Simulation summary

The reaction SiCl4(g) → SiCl3* + Cl* (dissociative adsorption; SiCl3 goes to the Ge rest atom and Cl to the Ge adatom) at an adatom and the nearest rest atom (bare Ge and bare Ge) on clean Ge(111)-2x2, adatom model (cell cross-section 1.66 nm² parallel to the surface) was studied in r2SCAN+rVV10 (remark: not checked against measurements), where its adsorption energy before reaction (negative if bound) equals -0.48 eV and its reaction energy (from the separated reactants to the product) equals -1.27 eV. Within ωB97M-V//r2SCAN+rVV10, the ligand transfer O* + Hacnac → O-H* + acnac* (acnac = 4-iminopent-2-en-2-olate), which hands acnac to a top Hf atom (originally bonded to 6 O) on clean m-HfO₂(1̄11) (simulation cell with a 1.31 nm² cross-section parallel to the surface) (remark: not checked against measurements) is found to have an adsorption energy before reaction (negative if bound) of -2.30 eV, a reaction energy (from the separated reactants to the product) of -2.47 eV and a reaction energy (from the separated reactants to the product, in the surface's lowest form found) of -2.74 eV. Within rev-vdW-DF2//r2SCAN+rVV10, the reaction Y-O-H* + Sn(NMe2)4 → Y-O-Sn(NMe2)3* + HNMe2 (next cycle's ligand exchange; following O-H* + YCp3 → O-Y(C5H5)2* + CpH and then O-Y(C5H5)2* + H2O → O-Y(C5H5)(OH)* + CpH and then O-Y(C5H5)(OH)* + H2O → O-Y(OH)2* + CpH; the grafted Y is bonded to three O and one OH of the surface) on (101)-oriented alpha-cristobalite SiO₂ with a silanol number of 4.9 OH/nm2 (all single silanols) (calculated in a cell of 1.63 square nanometers) (remark: not checked against measurements; a surface group had already gained or lost an atom, unlike in the equation; the starting fragment isn't quite the equation's) is found to have an adsorption energy before reaction (negative if bound) of -1.72 eV, a reaction energy (from the separated reactants to the separated products) of -1.49 eV, a reaction energy (from the separated reactants to the adsorbed products, before desorption) of -2.47 eV and a desorption energy of the gaseous product of 0.98 eV. The reaction H2S(g) → SH* + H* (dissociative adsorption) at facing atoms of two dimer rows (bare Si and bare Si) on clean Si(001)-2×1 (2.36 nm² cell) was studied in rev-vdW-DF2//r2SCAN+rVV10 (remark: not checked against measurements), where its adsorption energy before reaction (negative if bound) equals -0.92 eV.